Simulation summary

DFT (r2SCAN) run on CaIr2Al2 [P4/mbm], 193Ir Mössbauer spectrum finished: isomer shift (IS) at the Ir site relative to Ir metal = 0.33 mm/s